Calculated properties

r2SCAN+rVV10 gives triclinic Yb2Te5O13 (space group #2) an electron DOS effective mass of 23 m_e, a CB effective density of states at 300 K of 2.8e+21 per cm³, a CB1–CB2 separation within the CBM spin channel of 0.32 eV, an effective mass (holes) of 3.9 m_e, a mh* (∥ layers) of 5.0 m_e and a density-of-states mass md* for holes of 4.8 m_e.
DFT (r2SCAN) gives orthorhombic Rb2AsF5 (space group #63) an electron DOS effective mass of 2.4 m_e, a CB effective density of states at 300 K of 9.5e+19 per cm³, an energy offset of the second conduction band from the first of 0.02 eV, an effective mass (holes) of 19 m_e, a density-of-states mass md* for holes of 23 m_e and a NV (300 K) of 2.8e+21 per cm³.
DFT (r2SCAN) gives orthorhombic silver gold oxide AgAuO2 (space group #53) an electron DOS effective mass of 0.98 m_e, a CB effective density of states at 300 K of 2.4e+19 per cm³, an energy offset of the second conduction band from the first of 0.18 eV, an effective mass (holes) of 1.5 m_e, a density-of-states mass md* for holes of 1.5 m_e and a NV (300 K) of 4.7e+19 per cm³.
r2SCAN+rVV10 gives SrAl2Cl8 (space group I41/acd) an electron DOS effective mass of 0.45 m_e, a CB effective density of states at 300 K of 7.7e+18 per cm³, an energy offset of the second conduction band from the first of 0.58 eV, an effective mass (holes) of 18 m_e, a density-of-states mass md* for holes of 16 m_e and a NV (300 K) of 1.5e+21 per cm³.
r2SCAN+rVV10 predicts that C6H16N2O6P2Pb (space group C2/c) has an electron DOS effective mass of 3.4 m_e, a CB effective density of states at 300 K of 1.6e+20 per cm³, an energy offset of the second conduction band from the first of 0.23 eV, an effective mass (holes) of 2.9 m_e, a density-of-states mass md* for holes of 3.2 m_e and a NV (300 K) of 1.4e+20 per cm³.
DFT (r2SCAN) predicts that monoclinic lanthanum aluminum oxide La4Al2O9 (space group #14) has an electron DOS effective mass of 0.62 m_e, a CB effective density of states at 300 K of 1.2e+19 per cm³, an energy offset of the second conduction band from the first of 0.49 eV, an effective mass (holes) of 9.1 m_e, a density-of-states mass md* for holes of 11 m_e and a NV (300 K) of 9.5e+20 per cm³.
DFT (r2SCAN) gives SrZrV2O8 (space group C2/m) an electron DOS effective mass of 1.5 m_e, a CB effective density of states at 300 K of 4.5e+19 per cm³, an energy offset of the second conduction band from the first of 0.38 eV, an effective mass (holes) of 2.4 m_e, a density-of-states mass md* for holes of 3.1 m_e and a NV (300 K) of 1.4e+20 per cm³.
DFT (r2SCAN) predicts that La2PdN2 (space group I4/mmm) has an electron DOS effective mass of 0.79 m_e, a CB effective density of states at 300 K of 1.8e+19 per cm³, an energy offset of the second conduction band from the first of 0.65 eV, an effective mass (holes) of 0.43 m_e, a density-of-states mass md* for holes of 1.3 m_e and a NV (300 K) of 3.7e+19 per cm³.
r2SCAN+rVV10 gives monoclinic mercury osmium bromide HgOsBr6 (space group #15) an electron DOS effective mass of 3.7 m_e, a CB effective density of states at 300 K of 1.8e+20 per cm³, a CB1–CB2 separation within the CBM spin channel of 0.00 eV, an effective mass (holes) of 1.4 m_e, a density-of-states mass md* for holes of 4.2 m_e and a NV (300 K) of 2.2e+20 per cm³.
r2SCAN+rVV10 predicts that triclinic C30H32N2O2S2Si2 (space group #2) has an electron DOS effective mass of 7.1 m_e, a CB effective density of states at 300 K of 4.7e+20 per cm³, an energy offset of the second conduction band from the first of 0.57 eV, an effective mass (holes) of 8.6 m_e, a density-of-states mass md* for holes of 7.5 m_e and a NV (300 K) of 5.2e+20 per cm³.
r2SCAN+U gives Sc2V3O8 (space group P-1) an electron DOS effective mass of 14 m_e, a CB effective density of states at 300 K of 1.4e+21 per cm³, a CB1–CB2 separation within the CBM spin channel of 0.09 eV, an effective mass (holes) of 9.2 m_e, a density-of-states mass md* for holes of 8.3 m_e and a NV (300 K) of 6e+20 per cm³.
r2SCAN+U gives CsV2MoO8 (space group P-1) an electron DOS effective mass of 3.1 m_e, a CB effective density of states at 300 K of 1.4e+20 per cm³, a CB1–CB2 separation within the CBM spin channel of 0.38 eV, an effective mass (holes) of 4.3 m_e, a density-of-states mass md* for holes of 9.3 m_e and a NV (300 K) of 7.1e+20 per cm³.
r2SCAN+rVV10 gives trigonal cesium calcium plutonium bromide CsCaPuBr6 (space group #163) an electron DOS effective mass of 12 m_e, a CB effective density of states at 300 K of 1.1e+21 per cm³, a CB1–CB2 separation within the CBM spin channel of 0.00 eV, an energy of the opposite-spin conduction band minimum above the CBM of 1.67 eV, a density-of-states mass md* for holes of 22 m_e and a NV (300 K) of 2.5e+21 per cm³.
r2SCAN+rVV10 predicts that trigonal Fr3As2Br9 (space group #164) has an electron DOS effective mass of 0.44 m_e, a CB effective density of states at 300 K of 7.4e+18 per cm³, an energy offset of the second conduction band from the first of 0.58 eV, an effective mass (holes) of 1.2 m_e, a density-of-states mass md* for holes of 2.6 m_e and a NV (300 K) of 1.1e+20 per cm³.
DFT (r2SCAN) gives monoclinic Ag3Sb3O14P2 (space group #14) an electron DOS effective mass of 0.36 m_e, a CB effective density of states at 300 K of 5.4e+18 per cm³, an energy offset of the second conduction band from the first of 1.38 eV, an effective mass (holes) of 13 m_e, a density-of-states mass md* for holes of 12 m_e and a NV (300 K) of 1.1e+21 per cm³.
DFT (r2SCAN) predicts that Rb2HPO3 (space group Pnma) has an electron DOS effective mass of 2.7 m_e, a CB effective density of states at 300 K of 1.1e+20 per cm³, an energy offset of the second conduction band from the first of 0.00 eV, an effective mass (holes) of 5.6 m_e, a density-of-states mass md* for holes of 6.9 m_e and a NV (300 K) of 4.5e+20 per cm³.